First-principles data

Crystal	Space group	Case	Method	Remark	Result	observed
β-Ge2Mo	-	+1.6% uniaxial strain along [110]	N12-SX	-	density of states within about 0.2 eV of the Fermi energy 0.065 states/eV per atom	-
Cs2F6NaZn	Fm-3m	-1% biaxial strain in the (111) plane	HSE03+SOC	doubtful: the average over energy may be far from the value at the Fermi level itself, and can even change the other way	density of states within about 0.2 eV of the Fermi energy 0.867 states/eV per atom	-
AuPb4Pt3Sr2	P-4m2	-	r2SCAN meta-GGA	-	density of states within about 0.2 eV of the Fermi energy 0.465 states/eV per atom	-
AsLa5N4	Immm	-	MS-B86bl	-	density of states within about 0.2 eV of the Fermi energy 0.080 states/eV per atom	-
Ba2HfNbO6	Fm-3m	+3% biaxial strain in the (111) plane, other dimensions held	TASK	-	density of states within about 0.2 eV of the Fermi energy 0.285 states/eV per atom	-
MnN2W	P6_3/mmc	-	PBEsol+SOC	-	density of states within about 0.2 eV of the Fermi energy 0.407 states/eV per atom; highest spin moment of any atom 2.366 Bohr magnetons; maximum on-site orbital magnetic moment (absolute value) 0.028 Bohr magnetons	-
ScGeSe3	Cmc21	-	MS-B86bl	-	density of states within about 0.2 eV of the Fermi energy 0.245 states/eV per atom	-
Co2NiRu3	Amm2	+3% biaxial strain in the (100) plane	r2SCAN meta-GGA	-	density of states within about 0.2 eV of the Fermi energy 1.094 states/eV per atom; near-E_F spin polarization -6.99 %; highest spin moment of any atom 1.895 Bohr magnetons; energy difference ΔE with respect to the unstrained lattice 29.21 meV/atom; mean biaxial stress (tension positive) 11.69 GPa	-
Sc2W	I4/mmm	-	HSE03	-	density of states within about 0.2 eV of the Fermi energy 1.345 states/eV per atom; average Fermi velocity 3.380 10⁵ m/s	-
Ir3PtSi4Zr2	P-4m2	on the lattice of Zr2PtNi3Si4	GGA-PBEsol	-	density of states within about 0.2 eV of the Fermi energy 0.346 states/eV per atom; polycrystalline shear modulus in the Voigt-Reuss-Hill approximation 83.33 GPa; E_VRH 231.7 GPa; C11 422.5 GPa; C12 289.8 GPa; C13 320.4 GPa	-
AsPbRh2	Pmc2_1	on the lattice of Rh2GeAs	GGA-PBEsol	-	density of states within about 0.2 eV of the Fermi energy 0.240 states/eV per atom	-
Ni5Cu3	Cmmm	-	r2SCAN meta-GGA	-	density of states within about 0.2 eV of the Fermi energy 0.868 states/eV per atom; near-E_F spin polarization -62.81 %; highest spin moment of any atom 0.678 Bohr magnetons	-
Al3CoTi2	R-3m	-	v2-sregTM	-	density of states within about 0.2 eV of the Fermi energy 0.960 states/eV per atom	-
Al2MnV	P4/mmm	+3% biaxial strain in the (001) plane	GGA-PBEsol	-	density of states within about 0.2 eV of the Fermi energy 0.649 states/eV per atom; average Fermi velocity 3.104 10⁵ m/s; near-E_F spin polarization -23.39 %; highest spin moment of any atom 2.114 Bohr magnetons; E_MCA (positive: easy axis, negative: easy plane) 0.076 meV/atom; K_MCA (> 0 for an easy axis) 0.903 MJ/m³	-
H4PbTi	R-3m	-	optB88-vdW	-	density of states within about 0.2 eV of the Fermi energy 0.354 states/eV per atom	-
Na3O4Rh	I4/mmm	-	vdW-DF2	-	density of states within about 0.2 eV of the Fermi energy 0.550 states/eV per atom; near-E_F spin polarization 94.85 %; highest spin moment of any atom 0.982 Bohr magnetons	-
CoNi2Ta	Amm2	+1.5% biaxial strain in the (001) plane	LDA (VWN)	-	density of states within about 0.2 eV of the Fermi energy 0.431 states/eV per atom	-
ScV2	P6/mmm	+3% biaxial strain in the (0001) plane, other dimensions held	GGA-PBEsol	-	density of states within about 0.2 eV of the Fermi energy 1.072 states/eV per atom; average Fermi velocity 2.583 10⁵ m/s; energy difference ΔE with respect to the unstrained lattice 25.82 meV/atom; mean biaxial stress (tension positive) 8.322 GPa	-
cubic Laves phase Pt2Pu	-	-	HSE06 hybrid DFT	-	density of states within about 0.2 eV of the Fermi energy 0.778 states/eV per atom; near-E_F spin polarization 54.74 %; highest spin moment of any atom 5.098 Bohr magnetons	-
CuLa2O6Pd	R-3	+3% biaxial strain in the (0001) plane, other dimensions held	WC	-	density of states within about 0.2 eV of the Fermi energy 0.575 states/eV per atom	-
Al5Cr4Fe	P4/mmm	-	r2SCAN meta-GGA	-	density of states within about 0.2 eV of the Fermi energy 0.458 states/eV per atom; near-E_F spin polarization -60.81 %; highest spin moment of any atom 2.824 Bohr magnetons	-
ordered In0.5Ga0.5Bi	P3m1	-	GGA-PBEsol	-	density of states within about 0.2 eV of the Fermi energy 0.100 states/eV per atom	-
Cr8Ru	I4/mmm	+3% biaxial strain in the (001) plane	r2SCAN meta-GGA	-	density of states within about 0.2 eV of the Fermi energy 0.932 states/eV per atom; energy difference ΔE with respect to the unstrained lattice 35.52 meV/atom; mean biaxial stress (tension positive) 15.42 GPa	-
CrIr3	Pm-3m	-	r2SCAN meta-GGA	-	density of states within about 0.2 eV of the Fermi energy 0.676 states/eV per atom; average Fermi velocity 6.020 10⁵ m/s; near-E_F spin polarization 40.54 %; highest spin moment of any atom 2.459 Bohr magnetons	-
La4PdPtZn2	Pmm2	-	HSE06 hybrid DFT	-	density of states within about 0.2 eV of the Fermi energy 0.796 states/eV per atom	-
Co3MnPd2	C2/m	-	r²SCAN+rVV10	-	density of states within about 0.2 eV of the Fermi energy 0.695 states/eV per atom; near-E_F spin polarization -59.80 %; highest spin moment of any atom 3.834 Bohr magnetons	-
AlIrMnNb	F-43m	-	OFR2	-	density of states within about 0.2 eV of the Fermi energy 0.067 states/eV per atom	-
ScTi2In3	Cmmm	-	r2SCAN meta-GGA	-	density of states within about 0.2 eV of the Fermi energy 0.874 states/eV per atom	-
CaZn	Cmcm	-	MS2	-	density of states within about 0.2 eV of the Fermi energy 0.756 states/eV per atom	-
fcc Fe	-	-1% uniaxial strain along [110]	LDA (VWN)	-	density of states within about 0.2 eV of the Fermi energy 1.194 states/eV per atom; average Fermi velocity 3.220 10⁵ m/s; near-E_F spin polarization -20.01 %; highest spin moment of any atom 2.438 Bohr magnetons	unstrained Fe (γ (fcc), Fm-3m): ordered moment = 0.7 μB (for Fe, approximate, metastable γ-Fe at low temperature)
orthorhombic CuO2Sr	-	+3.38% shear strain between [001] and [100]	r2SCAN meta-GGA	-	density of states within about 0.2 eV of the Fermi energy 0.169 states/eV per atom; energy difference ΔE with respect to the unstrained lattice 1.858 meV/atom; shear stress 1.226 GPa	-
CoMoTiW	Imm2	-0.5% uniaxial strain along [010]	GGA-PBEsol	-	density of states within about 0.2 eV of the Fermi energy 1.068 states/eV per atom; average Fermi velocity 3.087 10⁵ m/s; near-E_F spin polarization 4.35 %; highest spin moment of any atom 0.778 Bohr magnetons; energy difference ΔE with respect to the unstrained lattice 0.319 meV/atom; stress along the uniaxial loading direction (positive for tension) -0.787 GPa	-